DFT results

Compound & Space group & Method & Result \\
\hline
FeAuAl2 & P4/mmm & r²SCAN & mean Bader basin volume (Fe) 18.7 Å³; mean Bader basin volume (Au) 23.6 Å³; mean Bader basin volume (Al) 6.6 Å³ \\
orthorhombic CrH2C4PO4 & Cmce, No. 64 & r²SCAN+rVV10 & mean Bader basin volume (Cr) 8.2 Å³; mean Bader basin volume (H) 10.1 Å³; mean Bader basin volume (C) 9.5 Å³; mean Bader basin volume (P) 14.9 Å³; mean Bader basin volume (O) 18.6 Å³ \\
tetragonal Nb2Ni2Ru & P4/mbm, No. 127 & r²SCAN & mean Bader basin volume (Nb) 12.9 Å³; mean Bader basin volume (Ni) 13.1 Å³; mean Bader basin volume (Ru) 18.3 Å³ \\
cubic TiMnNiAl & F-43m, No. 216 & r²SCAN & mean Bader basin volume (Ti) 9.3 Å³; mean Bader basin volume (Mn) 16.2 Å³; mean Bader basin volume (Ni) 17.3 Å³; mean Bader basin volume (Al) 6.9 Å³ \\
cubic NbFeRhZn & F-43m, No. 216 & r²SCAN & mean Bader basin volume (Nb) 13.4 Å³; mean Bader basin volume (Fe) 12.9 Å³; mean Bader basin volume (Rh) 18.0 Å³; mean Bader basin volume (Zn) 12.1 Å³ \\
Zn3N2 & Ia-3 & r²SCAN & mean Bader basin volume (Zn) 10.6 Å³; mean Bader basin volume (N) 12.7 Å³ \\
monoclinic Ca2CoTeO6 & P2_1/c, No. 14 & r²SCAN+U & mean Bader basin volume (Ca) 11.4 Å³; mean Bader basin volume (Co) 9.1 Å³; mean Bader basin volume (Te) 8.3 Å³; mean Bader basin volume (O) 13.0 Å³ \\
Sr2SnGe & P21/m & r²SCAN & mean Bader basin volume (Sr) 22.2 Å³; mean Bader basin volume (Sn) 43.8 Å³; mean Bader basin volume (Ge) 39.2 Å³ \\
rhombohedral CaSc2Pd4Zn & R-3m, No. 166 & r²SCAN & mean Bader basin volume (Ca) 12.7 Å³; mean Bader basin volume (Sc) 11.0 Å³; mean Bader basin volume (Pd) 23.8 Å³; mean Bader basin volume (Zn) 13.4 Å³ \\
tetragonal LaVON & P4/nmm, No. 129 & r²SCAN & mean Bader basin volume (La) 21.7 Å³; mean Bader basin volume (V) 15.5 Å³; mean Bader basin volume (O) 14.1 Å³; mean Bader basin volume (N) 14.8 Å³ \\
monoclinic Sr2CdUO6 & P2_1/c, No. 14 & r²SCAN & mean Bader basin volume (Sr) 16.9 Å³; mean Bader basin volume (Cd) 14.3 Å³; mean Bader basin volume (U) 13.9 Å³; mean Bader basin volume (O) 14.7 Å³ \\
C5H7N3OS & P-1 & r²SCAN+rVV10 & mean Bader basin volume (C) 7.4 Å³; mean Bader basin volume (H) 5.1 Å³; mean Bader basin volume (O) 16.8 Å³; mean Bader basin volume (N) 16.2 Å³; mean Bader basin volume (S) 24.1 Å³ \\
Ca2La2RhPt2 & C2/m & r²SCAN & mean Bader basin volume (Ca) 17.2 Å³; mean Bader basin volume (La) 24.4 Å³; mean Bader basin volume (Rh) 37.0 Å³; mean Bader basin volume (Pt) 37.4 Å³ \\
tetragonal lithium iodate & - & r²SCAN & mean Bader basin volume (Li) 3.1 Å³; mean Bader basin volume (I) 18.2 Å³; mean Bader basin volume (O) 17.3 Å³ \\
monoclinic CoTiF6 & C2/m, No. 12 & r²SCAN+U & mean Bader basin volume (Co) 9.1 Å³; mean Bader basin volume (Ti) 6.5 Å³; mean Bader basin volume (F) 15.0 Å³ \\
tetragonal KCrBrCl2 & P4/mmm, No. 123 & r²SCAN+U+rVV10 & mean Bader basin volume (K) 22.3 Å³; mean Bader basin volume (Cr) 11.1 Å³; mean Bader basin volume (Br) 34.6 Å³; mean Bader basin volume (Cl) 29.3 Å³ \\